DFT results

compound; space group; case; theory; remark; average Fermi velocity [10⁵ m/s]
ordered Ta0.5Nb0.5P; Pmm2; uniaxially strained by +0.8% along [010]; DFT-PBEsol; doubtful; 3.319